Calculated properties

According to harmonic transition-state theory on rev-vdW-DF2, Al(CH3)2BrCl* → Al(CH3)2Cl* + Br* on the Al-terminated Al3Ti(110) surface (remark: this method missed its lab check on barriers) has a log10 of the forward rate constant in s⁻¹ (200 °C) of 7.5, a log10 of the forward rate constant in s⁻¹ (300 °C) of 8.4 and a log10 of the forward rate constant in s⁻¹ (400 °C) of 9.0.
At the HSE06 on r2SCAN+rVV10 geometries level, Pca2₁ Hf0.5Zr0.5O2 with 6.25% Sc on cation sites, compensated by vacancies on 1.56% of O sites (film orientation (001), biaxial strain +3%, one Hf15Zr15Sc2O63 SQS, switching path: uniform, polar ↔ spacer layer swap) shows a calculated band gap (at the transition state) of 5.1 eV.
At the r2SCAN + Boltzmann transport with a constant mean free path level, antiperovskite La3PbC (crystal structure from r2SCAN) (remark: this method missed its lab check) shows an ordinary weak-field Hall coefficient at 295 K (negative if electron-like) of -8.33 ×10⁻¹⁰ m³/C.
According to PBE0-D3(BJ)//ωB97X-D3(BJ), gaseous (CF3)2C=CH2 (name: hexafluoroisobutene) (remark: not checked against measurements) has an anion vertical detachment energy of 1.06 eV.